Calculated properties

According to r2SCAN+rVV10, (Al, P) co-doped monoclinic Hf0.5Zr0.5O2 (P21/c) with 6.25% Al and 6.25% P on the cation sites (fully relaxed, single Hf14Zr14Al2P2O64 SQS) (remark: a more distorted form of the stress-free monoclinic phase is lower) has a P effective coordination number of 4.0, an average bond length of P of 1.549 Å, an O effective coordination number of 3.0 and an average bond length of O of 2.033 Å.